Computed values

crystal; symmetry; case; functional; remark; result
Ba3Fe2O5Te; P4/mmm; neutral Ba interstitial, 33-atom cell; DFT (r2SCAN); not the ground state; "DOS near E_F (about ±0.4 eV) 0.178 states/eV per atom; spin polarisation near the Fermi level -41.98 %; net magnetic moment of the simulation cell (spin only) 27.75 μB; largest local spin magnetic moment μ_spin 3.850 μB"
indium bismuthide; P4/nmm; P-for-Bi substitution (PBi), with 6.25% phosphorus; hybrid DFT (HSE06); -; DOS near E_F (about ±0.4 eV) 0.252 states/eV per atom
Ni₃Si₄; R3̄m; Sn-for-Si substitution (SnSi) (6-fold site), 1/16 substitution; TM; -; DOS near E_F (about ±0.4 eV) 0.314 states/eV per atom
Ti₂Mn₂NiRuAl₂; P4̄m2; -; optPBE-vdW; -; "DOS near E_F (about ±0.4 eV) 0.954 states/eV per atom; spin polarisation near the Fermi level -43.32 %; largest local spin magnetic moment μ_spin 2.385 μB"
C15 TaV2; Fd-3m; -; vdW-DF-cx; -; DOS near E_F (about ±0.4 eV) 1.361 states/eV per atom
Sc₄Ge₂O; I4/mmm; -; MS-B86bl; -; DOS near E_F (about ±0.4 eV) 0.739 states/eV per atom
MgAgAs-type ErAuSn; -; -; SCAN+rVV10; -; "DOS near E_F (about ±0.4 eV) 1.344 states/eV per atom; spin polarisation near the Fermi level -94.41 %; largest local spin magnetic moment μ_spin 3.015 μB"
titanium disilicide; P3₂12; Mn-for-Ti substitution (MnTi), 1/9 substitution; hybrid DFT (HSE06); -; DOS near E_F (about ±0.4 eV) 0.280 states/eV per atom
Sc₆InGa₅; Immm; -; HISS; -; DOS near E_F (about ±0.4 eV) 0.411 states/eV per atom
As₈Se₃; R3̄m; P-for-Se substitution (PSe) (6-fold site), 1/12 substitution; r2SCAN+D3(BJ); -; DOS near E_F (about ±0.4 eV) 0.104 states/eV per atom
Sc₄FeRh₃; I4/mmm; neutral missing Rh atom (VRh) (site 1 of 2), 32-atom host supercell; r2SCAN+SOC; -; DOS near E_F (about ±0.4 eV) 0.489 states/eV per atom
ScRh₂NiB; P4/mmm; neutral missing Ni atom (VNi), 30-atom host supercell; hybrid DFT (HSE06); -; DOS near E_F (about ±0.4 eV) 0.105 states/eV per atom
ZrNbGe₂Sb₂; P4mm; neutral Nb antisite on the Zr site (NbZr), 24-atom host supercell; optB88-vdW; -; DOS near E_F (about ±0.4 eV) 0.317 states/eV per atom
MgTi₅Ni₆; C2/m; Hf-for-Ti substitution (HfTi) (site 2 of 3), 1/10 substitution; rev-vdW-DF2; -; DOS near E_F (about ±0.4 eV) 0.999 states/eV per atom
Sr₂NiSi₃; Pmm2; neutral missing Si atom (VSi) (next to 2 Ni and 1 Si), 24-atom host supercell; hybrid DFT (HSE06); -; DOS near E_F (about ±0.4 eV) 0.305 states/eV per atom
Ti₂Nb₄CN₅; P1; B-for-N substitution (BN) (site 1 of 5), 1/15 substitution; hybrid DFT (HSE06); -; DOS near E_F (about ±0.4 eV) 0.321 states/eV per atom
ScHfSb; P4/nmm; Sn-for-Sb substitution (SnSb), 1/8 substitution; vdW-DF-C09; -; DOS near E_F (about ±0.4 eV) 0.793 states/eV per atom
ZrCuGe; P4/nmm; Ni-for-Cu substitution (NiCu), 1/8 substitution; hybrid DFT (HSE06); -; DOS near E_F (about ±0.4 eV) 0.323 states/eV per atom
Ti₂Pt₂Pd; P4/mbm; neutral H interstitial (Hᵢ), 30-atom host supercell; hybrid DFT (HSE06); -; DOS near E_F (about ±0.4 eV) 0.394 states/eV per atom
W₃Mo₈; C2/m; -; hybrid DFT (HSE06); -; DOS near E_F (about ±0.4 eV) 0.420 states/eV per atom
ordered Ta₀.₂Nb₀.₈; I4/m; -; r2SCAN+SOC; -; DOS near E_F (about ±0.4 eV) 1.352 states/eV per atom
Ba₂CuN₂; I4/mmm; Rb-for-Ba substitution (RbBa), 1/10 substitution; SCAN+rVV10; -; DOS near E_F (about ±0.4 eV) 0.611 states/eV per atom
Sc₄SiTe₃; I4/mmm; I-for-Te substitution (ITe) (site 1 of 2), 1/15 substitution; DFT-LDA; -; DOS near E_F (about ±0.4 eV) 0.515 states/eV per atom
In₄N₂PAs; P1; S-for-N substitution (SN) (site 1 of 2), 1/8 substitution; DFT (PBEsol); -; DOS near E_F (about ±0.4 eV) 0.131 states/eV per atom